DFT results

Crystal, Symmetry, Method, Result
TlBa7(BO3)6, "R-3, #148", r2SCAN meta-GGA, "electrons per atom (filled shells, B 2p) 1.1; band centre from the Fermi level (filled shells, B 2p) -3.87 eV; electrons per atom (filled shells, O 2p) 5.1; band centre from the Fermi level (filled shells, O 2p) -2.36 eV"
C26H16N8O2, P-1, r2SCAN+rVV10, "electrons per atom (filled shells, C 2p) 2.6; band centre from the valence band top (filled shells, C 2p) -5.47 eV; electrons per atom (filled shells, H 1s) 0.6; band centre from the valence band top (filled shells, H 1s) -6.66 eV; electrons per atom (filled shells, O 2p) 4.7; band centre from the valence band top (filled shells, O 2p) -5.25 eV"
MgPd6As2, "C2/m, #12", r2SCAN meta-GGA, "electrons per atom (filled shells, Pd 4d) 9.3; band centre from the Fermi level (filled shells, Pd 4d) -3.02 eV; electrons per atom (filled shells, As 4s) 1.7; band centre from the Fermi level (filled shells, As 4s) -11.88 eV; electrons per atom (filled shells, As 4p) 3.5; band centre from the Fermi level (filled shells, As 4p) -4.84 eV"
Ca2Mg3In5, Ibam, r2SCAN meta-GGA, "electrons per atom (filled shells, In 5s) 1.3; band centre from the Fermi level (filled shells, In 5s) -5.60 eV; electrons per atom (filled shells, In 5p) 2.9; band centre from the Fermi level (filled shells, In 5p) -2.32 eV"